Calculations on ordered LiNbSe1.5Te0.5 in No. 156 with r2SCAN0+SOC yield a theoretical band-gap energy of 1.65 eV.